DFT results

1. barium lead sulfide Ba₂PbS₃ (P3̄m1), P3̄m1 ordering, 17% unlike pairs: DFT (LDA) (remark: doubtful: it includes the strain energy of another functional's geometry) ΔE relative to the P3̄m1 ordered structure (33% unlike pairs) 0.146 meV per atom